| compound | system | functional | remark | result |
|---|---|---|---|---|
| amorphous oxide of In and Ga in the atomic ratio 1:5 | O atom (bonded to 2 In and 1 Ga; 3.34 Å from the defect) at an O vacancy holding one H (charge +1; as H on metal; the missing O was bonded to 1 In and 2 Ga; nearest metals Ga at 1.9 Å, Ga at 2.1 Å, In at 2.2 Å, Ga at 3.6 Å and Ga at 3.6 Å) | LAK on r2SCAN geometries | such values missed their lab check; a learned potential made the glass | electric quadrupole coupling constant C_Q of the O-17 nucleus 5.85 MHz |
| atomic C adsorbed on Ir(111) precovered with 5.8 O per nm² | 1.03 nm² cell | rev-vdW-DF2 | this method missed its lab check on clean surfaces | E$_f$ (vs. CH$_4$(g), H$_2$(g)) 1.90 eV; adsorption energy difference from the bare surface (positive if weaker) 0.51 eV |
| unsupported (111) nanosheet comprising 5 cationic layers of c-ZrO$_2$ (Fm-3m) | per face and per 45 Å² cell: 2 O exchanged, each for 2 F | r2SCAN+rVV10 | not checked against measurements | bulk energy of the parent phase with respect to monoclinic P21/c bulk 138.1 meV per cation |
| reactant complex of the gas-phase ligand exchange Ni(CH2CHCH2)Cp + Ga(CH3)3 → Ni(CH3)Cp + Ga(CH2CHCH2)(CH3)2 | spin multiplicity 1 | ωB97X-D3(BJ) | - | Ga-C bond distance (bond that forms during the reaction) 3.53 Å; Mayer bond order (MBO) of the Ga–C bond created during the reaction 0.00 |